When Hf3ZrS7Se [Cm] is calculated with PET-OMat-S+D3(BJ) (machine-learned potential), the heat of formation is -1.65 eV/atom.
We ran PET-OMat-S (machine-learned potential) on AgCuAl [P3m1] and found that its heat of formation is -0.02 eV/atom.
We ran DFT (PBE) on PtNi2Sn [Fm-3m] and found that its heat of formation is -0.23 eV/atom.
When 3R-MoSSe is calculated with PET-OMat-S (machine-learned potential) (remark: doubtful: it includes the strain energy of another functional's geometry), the heat of formation is -0.75 eV/atom.
We ran DFT (PBE) on Co6Hg3Al2 [P63/mcm] and found that its heat of formation is 0.28 eV/atom.
We ran DFT (PBEsol) on TiIrCo2Si4 [Pm] and found that its heat of formation is -0.51 eV/atom.
When NbZrTi2O8 [P-4m2] is calculated with MACE-MPA-0 (machine-learned potential), the heat of formation is -3.02 eV/atom.
When tetragonal YNbO4 [I41/a] is calculated with DFT (PBEsol), the heat of formation is -3.30 eV/atom.
When Sm2Mn2Pb [P4/mbm] is calculated with DFT (PBE), the heat of formation is 0.00 eV/atom.
When pyrochlore Lu2V2O7 [Fd-3m] is calculated with PBE+U, the heat of formation is -3.27 eV/atom.
We ran rSCAN on LaRhSn3 [I4mm] (remark: doubtful: it includes the strain energy of another functional's geometry) and found that its heat of formation is -0.69 eV/atom.
When Sr2ZrNbO6 [P4/mmm] (initial structure: P4mm) is calculated with DFT (r2SCAN), the heat of formation is -3.35 eV/atom.
We ran DFT (PBE) on In4PAs3 [P3m1] and found that its heat of formation is -0.23 eV/atom.
We ran DFT (PBE) on Sc2Co3Si5 [C2/c] and found that its heat of formation is -0.74 eV/atom.
When Lu3Sc5S [P-62m] is calculated with r2SCAN+SOC (remark: doubtful: it includes the strain energy of another functional's geometry), the heat of formation is -0.45 eV/atom.
When LiAsO3 [R3m] is calculated with r2SCAN+D3(BJ), the heat of formation is -1.34 eV/atom.
We ran DFT (LDA) on CuAsO [Pnma] and found that its heat of formation is -0.54 eV/atom.
When Ga2Al2SbPAs2 [Ama2] is calculated with TPSS (remark: doubtful: it includes the strain energy of another functional's geometry), the heat of formation is -0.34 eV/atom.
When ScGaP2 [R-3m] is calculated with optB88-vdW, the heat of formation is -0.64 eV/atom.
We ran PW91 on MgYAuIn [F-43m] (remark: doubtful: it includes the strain energy of another functional's geometry) and found that its heat of formation is -0.61 eV/atom.
When Mn2CoNi [P2/m] is calculated with DFT (PBE) (remark: not the ground state), the heat of formation is 0.14 eV/atom.
When Cu3Sn [P63/mmc] is calculated with DFT (PBEsol), the heat of formation is -0.03 eV/atom. Experiment gives Cu3Sn (ε) a formation enthalpy of -31 kJ/mol (298 K).
When MgZnSe2 [R3m] is calculated with PET-OMAD-S+D3(BJ) (machine-learned potential), the heat of formation is -0.87 eV/atom.
We ran PBE+U on SrEu2Cd8Sn3 [Pnnm] and found that its heat of formation is -0.34 eV/atom.
When Zr3Ti2Si3 [P63/mcm] is calculated with DFT (r2SCAN), the heat of formation is -0.90 eV/atom.
We ran rev-vdW-DF2 on Cd2CuO2Cl2 [I4/mmm] and found that its heat of formation is -0.91 eV/atom.
We ran DFT (PBE) on PbGeSi2O8 [P3] and found that its heat of formation is -1.89 eV/atom.
We ran DFT (PBE) on MnFe3 [P-6m2] (remark: doubtful: it includes the strain energy of another functional's geometry) and found that its heat of formation is 0.19 eV/atom.
When Cs2PbGeBr6 [P4/mmm] is calculated with DFT (PBEsol), the heat of formation is -1.33 eV/atom.
We ran DFT (PBE) on LiTiPt2 [Fm-3m] and found that its heat of formation is -0.82 eV/atom.
When NbSe2F [Amm2] is calculated with DFT (LDA), the heat of formation is -1.19 eV/atom.
When Mo2VReS8 [Pmm2] is calculated with PBE+D3(BJ), the heat of formation is -0.87 eV/atom.